ωB97X-D3(BJ) run on the reactant complex of the gas-phase ligand exchange Ti(CH3)2Cp2 + AlCl3 → Ti(CH3)Cp2Cl + Al(CH3)Cl2, singlet finished: Al-C distance (bond that the reaction forms) = 2.11 Å, Al-C Mayer bond order (bond that the reaction forms) = 0.62
ωB97X-D3(BJ) run on transition state of the gas-phase ligand exchange Mo(CH2CHCH2)Cp(CO)2 + AlI3 → MoCpI(CO)2 + Al(CH2CHCH2)I2, singlet pathway, elementary step 1 of 2 finished: Al-C distance (bond that the reaction forms) = 2.00 Å, Al-C Mayer bond order (bond that the reaction forms) = 0.92
ωB97X-D3(BJ) run on gas-phase proton-transfer reaction AlH2(CH3) + H2 → AlH3 + CH4 finished: Al-C distance (reacting bond in the first reactant) = 1.95 Å, Al-C Mayer bond order (reacting bond in the first reactant) = 1.07, Hirshfeld charge on the Al in the first reactant = 0.52 e, H-H distance (reacting bond in the second reactant) = 0.76 Å, H-H Mayer bond order (reacting bond in the second reactant) = 1.00
ωB97X-D3(BJ) run on the transition state of the gas-phase ligand exchange AlH(CH3)2 + Si(CH3)3(N(CH3)2) → AlH(N(CH3)2)(CH3) + Si(CH3)4, singlet path finished: Al-C distance (breaking bond) = 2.11 Å, Al-C Mayer bond order (breaking bond) = 0.60, Si-N distance (breaking bond) = 2.06 Å, Si-N Mayer bond order (breaking bond) = 0.58, Al-N distance (forming bond) = 1.91 Å, Al-N Mayer bond order (forming bond) = 0.65
ωB97X-D3(BJ) run on prereaction complex for gas-phase formation of Al(C2H5)(OH)2 and C2H6 from Al(C2H5)2(OH) and H2O by protonolysis, spin singlet finished: Al-C distance (bond that the reaction breaks) = 1.97 Å, Al-C Mayer bond order (bond that the reaction breaks) = 1.00, H-O distance (bond that the reaction breaks) = 0.97 Å, H-O Mayer bond order (bond that the reaction breaks) = 0.95, Al-O distance (bond that the reaction forms) = 2.03 Å, Al-O Mayer bond order (bond that the reaction forms) = 0.47
ωB97X-D3(BJ) run on the gas-phase protolysis Al(C2H5)3 + CH3CH2OH → Al(CH3CH2O)(C2H5)2 + C2H6 finished: Al-C distance (reacting bond in the first reactant) = 1.96 Å, Al-C Mayer bond order (reacting bond in the first reactant) = 1.03, Hirshfeld charge on the Al in the first reactant = 0.57 e, H-O distance (reacting bond in the second reactant) = 0.96 Å, H-O Mayer bond order (reacting bond in the second reactant) = 0.98